[HSE06] LaYSe₃ [Pnma, no. 62]: calculated least direct gap = 2.35 eV
[r2SCAN] MgCd3Se4 on GaIn3As4 at +1% strain, cation first (remark: positive if it keeps its carrier in the second material): valence band offset = 1.31 eV, conduction band offset = 0.135 eV
[r²SCAN] PrAuSi [P6₃/mmc, no. 194]: volume = 22.7 Å³ per atom
[r2SCAN+D4] ThNF [R-3m, no. 166], (0001)-oriented surface: surface energy = 0.56 J/m²
[PBE] ThPo [Pm-3m, no. 221]: magnetic moment = 0.00 μB per atom
[PBE] AlB2-type BaGa2 [P6/mmm]: volume = 29.5 Å³ per atom
[PBEsol] GaAs: GaAs with 2 N and 1 O added, and 1 As removed, in charge state +1, structure 448141: energy from the start = 0.31 eV
[r²SCAN] SrPdH [Cmcm]: volume = 18.2 Å³ per atom
[HSE06+D3] Pb₂Cu₂Ge₃O₉ [P-1, no. 2], treated as non-magnetic: calculated least direct gap = 2.67 eV, density = 7.22 g/cm³
[r²SCAN] LiCu₂P [P-3m1, no. 164], (0001)-oriented surface: work function = 1.60 eV
[r2SCAN+rVV10] CsLaO₂ [P6₃/mmc, no. 194]: magnetic moment = 0.00 μB per atom
[r2SCAN+rVV10] Hf2Ni [I4/mcm]: magnetic moment = 0.00 μB per atom